Calculated properties

Calculations on amorphous Hf52Si27Ta11Zr10 oxide with r2SCAN with HSE06's shift (remark: a learned potential made the glass) yield a calculated band gap energy by the Tauc method of 5.21 eV and a refractive index at 633 nm of 1.947. Calculations on glassy La-Te-O (cation ratio La:Te = 50:50) with DFT (r2SCAN) (remark: a learned potential made the glass) yield an ε<sub>s</sub> of 17.6. Calculations on glassy arsenic-selenium-sulfur (27 at.% As, 65 at.% Se and 8 at.% S) with r2SCAN with HSE06's shift (remark: a learned potential made the glass) yield a refractive index at 1550 nm of 2.770. Calculations on glassy Si<sub>0.727</sub>B<sub>0.273</sub>:H (45 at.% H, 2.130 g/cc) with DFT (r2SCAN) (remark: a learned potential made the glass) yield an ε<sub>s</sub> of 13.4. Calculations on glassy Si<sub>25</sub>Sr<sub>15.3</sub>O<sub>48.3</sub>N<sub>11.3</sub> with r2SCAN with HSE06's shift (remark: a learned potential made the glass) yield a calculated band gap energy by the Tauc method of 5.42 eV and a refractive index at 633 nm of 1.695. With r2SCAN with HSE06's shift, we obtain for amorphous Zr51Al25Si12Ta12 oxide (remark: a learned potential made the glass) a calculated band gap energy by the Tauc method of 5.19 eV and a refractive index at 633 nm of 1.990. Calculations on glassy Si-Y-Ta-O (cation ratio Si:Y:Ta = 59:29:12) with DFT (r2SCAN) (remark: a learned potential made the glass) yield a formation energy E<sub>f</sub> of -3.147 eV/atom. With a learned potential, we obtain for glassy arsenic-antimony-tellurium-selenium (39 at.% As, 20 at.% Sb, 16.4 at.% Te and 24.6 at.% Se) a density ρ of 5.094 g/cc, a number density n of 32.66 atoms/nm³ and a MCN of 2.741. Calculations on glassy silicon-sulfur (33 at.% Si and 67 at.% S) with r2SCAN with HSE06's shift (remark: a learned potential made the glass; this method failed a lab check: Tauc gap, between like materials) yield a calculated band gap energy by the Tauc method of 3.62 eV. With r2SCAN with HSE06's shift, we obtain for amorphous In61Ge25Zr14 oxide (remark: a learned potential made the glass) a refractive index at 633 nm of 2.029. With DFT (r2SCAN), we obtain for glassy Hf-Ge-Al-O (cation ratio Hf:Ge:Al = 49:36:15) (remark: a learned potential made the glass) an ε<sub>s</sub> of 12.7. With r2SCAN+rVV10, we obtain for amorphous Si53N20H18C9 at 2.416 g/cm³ (remark: a learned potential made the glass) an elastic modulus (E) of 135 GPa, an average coordination number Z of 3.71, a mean nearest-neighbour bond distance of 2.027 angstrom, a ΔE<sub>f</sub> of -0.220 eV/atom and a mean normal stress (positive in compression) of 0.26 GPa. With DFT (r2SCAN), we obtain for glassy Si<sub>15.9</sub>Ba<sub>14.7</sub>B<sub>11.3</sub>O<sub>47</sub>N<sub>11</sub> (remark: a learned potential made the glass) an ε<sub>s</sub> of 9.57. With a learned potential, we obtain for amorphous La65Al22Si13 oxide a density ρ of 5.193 g/cc, a number density n of 64.21 atoms/nm³ and a coordination number averaged over all cations of 5.885. With r2SCAN+rVV10, we obtain for glassy Sr-doped SiO<sub>2</sub> (10 cation % Sr) (remark: a learned potential made the glass) a density ρ of 2.450 g/cc, an elastic modulus (E) of 64.4 GPa, an average number of nearest neighbors per cation of 4.16, a mean nearest-neighbour bond distance of 1.753 angstrom and a ΔE<sub>f</sub> of -3.00 eV/atom. With r2SCAN with HSE06's shift, we obtain for glassy indium-arsenic-antimony-selenium (14 at.% In, 25 at.% As, 10 at.% Sb and 51 at.% Se) (remark: a learned potential made the glass; this method failed a lab check: Tauc gap, between like materials) a calculated band gap energy by the Tauc method of 1.29 eV. With r2SCAN with HSE06's shift, we obtain for glassy ZTO (Sn:Zn = 71:29) (remark: a learned potential made the glass) a refractive index at 633 nm of 2.081. Calculations on amorphous Ta61Al33Ti6 oxide with r2SCAN+rVV10 (remark: a learned potential made the glass) yield a density ρ of 6.363 g/cc, an elastic modulus (E) of 100 GPa, an average number of nearest neighbors per cation of 5.21, a mean nearest-neighbour bond distance of 1.913 angstrom and a ΔE<sub>f</sub> of -3.08 eV/atom. With DFT (r2SCAN), we obtain for glassy B-Si-O (cation ratio B:Si = 64:36) (remark: a learned potential made the glass) an ε<sub>s</sub> of 3.78. With r2SCAN+rVV10, we obtain for glassy antimony-tellurium (53 at.% Sb and 47 at.% Te) (remark: a learned potential made the glass) a density ρ of 5.942 g/cc, an elastic modulus (E) of 23.0 GPa and a ΔE<sub>f</sub> of 0.0353 eV/atom. Calculations on glassy In-Ga-Sn-Al-O (cation ratio In:Ga:Sn:Al = 39:26:26:9) with r2SCAN with HSE06's shift (remark: a learned potential made the glass) yield a refractive index at 633 nm of 2.030. Calculations on glassy (In<sub>0.61</sub>Al<sub>0.39</sub>)<sub>2</sub>O<sub>3</sub> with r2SCAN+rVV10 (remark: a learned potential made the glass) yield a density ρ of 5.579 g/cc, an elastic modulus (E) of 116 GPa, an average number of nearest neighbors per cation of 5.17, a mean nearest-neighbour bond distance of 2.037 angstrom and a ΔE<sub>f</sub> of -2.34 eV/atom. Calculations on amorphous Zn64Sn31Ga5 oxide with DFT (r2SCAN) (remark: a learned potential made the glass) yield an ε<sub>s</sub> of 14.3. With r2SCAN+rVV10, we obtain for glassy arsenic-tellurium-selenium (37 at.% As, 29 at.% Te and 34 at.% Se) (remark: a learned potential made the glass) a density ρ of 4.904 g/cc, an elastic modulus (E) of 17.1 GPa, an average coordination number Z of 2.39, a mean nearest-neighbour bond distance of 2.534 angstrom and a ΔE<sub>f</sub> of 0.0303 eV/atom.